DFT results

Compound	Space group	Case	Method	Remark	Result
PdGaF₆ (010) surface	P-1, no. 2	film thickness 3.7 Å	HSE06 hybrid DFT	-	theoretical band gap 0.00 eV
RbSbF₃Br (010) surface	P-1, no. 2	film thickness 20.4 Å	HISS	-	theoretical smallest direct gap 5.315 eV
MgPd5Al4	P4/mmm	(110) surface, 4.3 Å film	HSE06 hybrid DFT	doubtful	density of states within about 0.2 eV of the Fermi level 0.352 states/eV per atom
ZrRh₃Zn₂	P-3m1, no. 164	neutral missing Zn atom (site 1 of 3), 36-atom cell, μi = μi(pure element)	DFT (PBEsol)	-	formation energy 2.73 eV
Pd₂Cu₁₃	P-1, no. 2	Ag incorporated on the Pd sublattice, 1 of 4 replaced	HSE06 hybrid DFT	-	density of states within about 0.4 eV of the Fermi level 0.237 states/eV per atom
Co₂Pt (110) surface	I4/mmm, no. 139	film thickness 5.6 Å	DFT (PBEsol)	-	density of states within about 0.2 eV of the Fermi level 1.256 states/eV per atom; spin polarisation near the Fermi level -58.79 %; largest spin moment on one atom 1.971 μB
Ba₄Ru₃O₁₀	Cmce, no. 64	Fe incorporated on the Ru sublattice (site 1 of 2), 1 of 6 replaced	r2SCAN meta-GGA	-	substitution energy -0.98 eV
Ag₂HgGeS₂Te₂ (110) surface	Fmm2, no. 42	film thickness 15.0 Å	HSE06 hybrid DFT	-	theoretical band gap 1.21 eV